Ta2La3N6 (No. 139), geometry optimized at the r²SCAN level by HSE -> product of bulk resistivity and electron mean free path for current along a, with constant mean free path 27.0 ×10⁻¹⁶ Ω m², product of bulk resistivity and electron mean free path for current along c, with constant mean free path 4110 ×10⁻¹⁶ Ω m², constant-mean-free-path ρλ (harmonic mean over the three principal axes) 40.4 ×10⁻¹⁶ Ω m²
LaAg3Al2 (P6/mmm), r2SCAN structure by r²SCAN + spin-orbit coupling -> product of bulk resistivity and electron mean free path for current along a, with constant mean free path 16.8 ×10⁻¹⁶ Ω m², product of bulk resistivity and electron mean free path for current along c, with constant mean free path 11.6 ×10⁻¹⁶ Ω m², constant-mean-free-path ρλ (harmonic mean over the three principal axes) 14.6 ×10⁻¹⁶ Ω m²
SnRhLu (No. 189), geometry optimized at the r²SCAN level by r²SCAN -> product of bulk resistivity and electron mean free path for current along a, with constant mean free path 21.9 ×10⁻¹⁶ Ω m², product of bulk resistivity and electron mean free path for current along c, with constant mean free path 13.2 ×10⁻¹⁶ Ω m², constant-mean-free-path ρλ (harmonic mean over the three principal axes) 18.0 ×10⁻¹⁶ Ω m²
InPd3 (No. 221) by RPBE (remark: not checked against measurements) -> ρ₀ × λ, isotropic constant electron mean free path 10.4 ×10⁻¹⁶ Ω m²
Ru4BaSb12 (No. 204), geometry optimized at the r²SCAN level by LAK -> ρ₀ × λ, isotropic constant electron mean free path 61.1 ×10⁻¹⁶ Ω m²
Lu3Ir (Pnma), r2SCAN structure, axes c < a < b by r²SCAN -> product of bulk resistivity and electron mean free path for current along a, with constant mean free path 30.2 ×10⁻¹⁶ Ω m², product of bulk resistivity and electron mean free path for current along b, with constant mean free path 26.0 ×10⁻¹⁶ Ω m², product of bulk resistivity and electron mean free path for current along c, with constant mean free path 26.3 ×10⁻¹⁶ Ω m², constant-mean-free-path ρλ (harmonic mean over the three principal axes) 27.4 ×10⁻¹⁶ Ω m²
Y3WB7 (Cmcm), r2SCAN structure, axes a < c < b by LAK -> product of bulk resistivity and electron mean free path for current along a, with constant mean free path 54.3 ×10⁻¹⁶ Ω m², product of bulk resistivity and electron mean free path for current along b, with constant mean free path 88.1 ×10⁻¹⁶ Ω m², product of bulk resistivity and electron mean free path for current along c, with constant mean free path 85.5 ×10⁻¹⁶ Ω m², constant-mean-free-path ρλ (harmonic mean over the three principal axes) 72.4 ×10⁻¹⁶ Ω m²
SrPt2 (Fd-3m), r2SCAN structure by r²SCAN -> ρ₀ × λ, isotropic constant electron mean free path 12.6 ×10⁻¹⁶ Ω m²
CsCl-type AlSc, geometry optimized at the r²SCAN level by HSE -> ρ₀ × λ, isotropic constant electron mean free path 19.6 ×10⁻¹⁶ Ω m²
La2H5 (No. 141), geometry optimized at the r²SCAN level by GGA-PBEsol -> product of bulk resistivity and electron mean free path for current along a, with constant mean free path 45.9 ×10⁻¹⁶ Ω m², product of bulk resistivity and electron mean free path for current along c, with constant mean free path 27.1 ×10⁻¹⁶ Ω m², constant-mean-free-path ρλ (harmonic mean over the three principal axes) 37.2 ×10⁻¹⁶ Ω m²
TiNiGe (Pnma), r2SCAN structure, axes b < a < c by LAK -> product of bulk resistivity and electron mean free path for current along a, with constant mean free path 192 ×10⁻¹⁶ Ω m², product of bulk resistivity and electron mean free path for current along b, with constant mean free path 82.2 ×10⁻¹⁶ Ω m², product of bulk resistivity and electron mean free path for current along c, with constant mean free path 140 ×10⁻¹⁶ Ω m², constant-mean-free-path ρλ (harmonic mean over the three principal axes) 122 ×10⁻¹⁶ Ω m²
AlBaGeF (No. 129), geometry optimized at the r²SCAN level by r²SCAN + spin-orbit coupling -> product of bulk resistivity and electron mean free path for current along a, with constant mean free path 72.0 ×10⁻¹⁶ Ω m², product of bulk resistivity and electron mean free path for current along c, with constant mean free path 30900 ×10⁻¹⁶ Ω m², constant-mean-free-path ρλ (harmonic mean over the three principal axes) 108 ×10⁻¹⁶ Ω m²
Au5K (No. 191), geometry optimized at the r²SCAN level by r²SCAN + spin-orbit coupling -> product of bulk resistivity and electron mean free path for current along a, with constant mean free path 22.0 ×10⁻¹⁶ Ω m², product of bulk resistivity and electron mean free path for current along c, with constant mean free path 13.7 ×10⁻¹⁶ Ω m², constant-mean-free-path ρλ (harmonic mean over the three principal axes) 18.3 ×10⁻¹⁶ Ω m²
C14 Os2Hf, geometry optimized at the r²SCAN level by r²SCAN + spin-orbit coupling -> product of bulk resistivity and electron mean free path for current along a, with constant mean free path 27.6 ×10⁻¹⁶ Ω m², product of bulk resistivity and electron mean free path for current along c, with constant mean free path 13.4 ×10⁻¹⁶ Ω m², constant-mean-free-path ρλ (harmonic mean over the three principal axes) 20.4 ×10⁻¹⁶ Ω m²
Sn4Rh (No. 142), geometry optimized at the r²SCAN level by GGA-PBEsol -> product of bulk resistivity and electron mean free path for current along a, with constant mean free path 20.3 ×10⁻¹⁶ Ω m², product of bulk resistivity and electron mean free path for current along c, with constant mean free path 22.7 ×10⁻¹⁶ Ω m², constant-mean-free-path ρλ (harmonic mean over the three principal axes) 21.0 ×10⁻¹⁶ Ω m²
Cu2Sr2O5 (No. 55), DFT-r2SCAN optimised structure, c0 < a0 < b0 by LAK (remark: it has a gap, or nearly one, in some functional, so may be no metal) -> product of bulk resistivity and electron mean free path for current along a, with constant mean free path 113 ×10⁻¹⁶ Ω m², product of bulk resistivity and electron mean free path for current along b, with constant mean free path 170 ×10⁻¹⁶ Ω m², product of bulk resistivity and electron mean free path for current along c, with constant mean free path 50.8 ×10⁻¹⁶ Ω m², constant-mean-free-path ρλ (harmonic mean over the three principal axes) 87.1 ×10⁻¹⁶ Ω m²